When a neutral tin self-interstitial in SrMgAlSn2 (I-4m2) (45-atom supercell, referenced to the pure elements) is calculated with MACE-MPA-0 (machine-learned potential), the defect formation enthalpy ΔH_f is 1.18 eV.